DFT results

AgPdYMg in F-43m, no. 216
functional: PET-OMAD-S (machine-learned potential)
G_VRH: 20.29 GPa
E_Hill: 56.15 GPa
C11: 106.7 GPa
C12: 67.64 GPa
C44: 20.82 GPa
Poisson's ratio (Voigt–Reuss–Hill average): 0.384

Ca2NF (calcium nitride fluoride) in Fd-3m, no. 227
functional: GGA-PBEsol
G_VRH: 47.82 GPa
E_Hill: 118.3 GPa
C11: 124.4 GPa
C12: 50.38 GPa
C44: 56.77 GPa
highest phonon frequency at q = 0 for the cell used in the calculation: 524.7 cm⁻¹

Na2CdSbH in P4/mmm
functional: PET-MAD-S 1.6 (machine-learned potential)
G_VRH: 24.85 GPa
E_Hill: 60.94 GPa
C11: 88.81 GPa
C12: 6.30 GPa
C13: 25.55 GPa
C33: 47.35 GPa

B7P4Sb3 in R3m
functional: GGA-PBEsol
G_VRH: 108.2 GPa
E_Hill: 255.4 GPa
C11: 279.4 GPa
C12: 65.45 GPa
C13: 44.20 GPa
C33: 330.5 GPa

In2Mg2Br5Cl in I4/mmm, no. 139
functional: GAM
G_VRH: 12.53 GPa
E_Hill: 32.40 GPa
highest phonon frequency at q = 0 for the cell used in the calculation: 250.5 cm⁻¹
Poisson's ratio (Voigt–Reuss–Hill average): 0.293
longitudinal wave velocity of the polycrystalline aggregate: 3.341 km s⁻¹
S-wave velocity of the polycrystalline material: 1.809 km s⁻¹

AlGa5P2Sb4 in P3m1, no. 156
functional: GGA-PBEsol
G_VRH: 33.39 GPa
E_Hill: 84.22 GPa
C11: 105.8 GPa
C12: 36.87 GPa
C13: 30.29 GPa
C33: 122.7 GPa

InAg5F8 in I-4, no. 82
functional: r²SCAN
G_VRH: 6.10 GPa
E_Hill: 17.84 GPa
C11: 88.95 GPa
C12: 72.06 GPa
C13: 70.77 GPa

GaIn2N3 in P-3m1, no. 164
functional: PET-OMAD-S (machine-learned potential)
G_VRH: 90.60 GPa
E_Hill: 233.0 GPa
C11: 307.6 GPa
C12: 145.5 GPa
C13: 89.05 GPa
C33: 369.2 GPa

IrPt2Pd in P4/mmm
functional: PET-OMat-S (machine-learned potential)
G_VRH: 74.49 GPa
E_Hill: 201.7 GPa
C11: 331.7 GPa
C12: 168.6 GPa
C13: 195.1 GPa
C33: 286.5 GPa

TaNb3AsN3 in Pmm2
functional: PET-OMat-S (machine-learned potential)
G_VRH: 120.7 GPa
E_Hill: 310.2 GPa
Poisson's ratio (Voigt–Reuss–Hill average): 0.285
longitudinal wave velocity of the polycrystalline aggregate: 6.545 km s⁻¹
S-wave velocity of the polycrystalline material: 3.588 km s⁻¹
θD from the mean sound velocity: 509.6 K

MgRbAsBr3Cl3 in P1, no. 1
functional: PET-OMat-S (machine-learned potential)
G_VRH: 5.84 GPa
E_Hill: 15.44 GPa
highest phonon frequency at q = 0 for the cell used in the calculation: 287.3 cm⁻¹
E_mix (ref. RbMgAsCl6 and RbMgAsBr6, both P312): -0.094 meV atom⁻¹
Poisson's ratio (Voigt–Reuss–Hill average): 0.321
longitudinal wave velocity of the polycrystalline aggregate: 2.752 km s⁻¹

Re4ZrHf in F-43m, no. 216
functional: PET-OMat-S (machine-learned potential)
G_VRH: 36.24 GPa
E_Hill: 103.5 GPa
C11: 268.4 GPa
C12: 228.1 GPa
C44: 53.60 GPa
Poisson's ratio (Voigt–Reuss–Hill average): 0.429